Compound, Symmetry, Functional, net magnetic moment μ [μB per atom]
NaFe(PO4)F, C2/c, r2SCAN+U, 0.0